Computed values

rock-salt GaTe (+0.5% uniaxial strain parallel to [110]) was studied in DFT (PBEsol), where its calculated band gap equals 0.00 eV. In the lab, unstrained GaTe (phase not stated) shows a band gap of 1.65 eV (direct).